First-principles data

crystal  system  theory  remark  barrier for the same area of wall without the defect [eV]
Cd in place of Al at the 180° domain wall on (11-20) in wurtzite AlN  the armchair inversion boundary, charge -1, one defect per 107 Å² of wall, wall moving held flat  HSE06 on r²SCAN+rVV10 geometries  not checked against measurements  2.017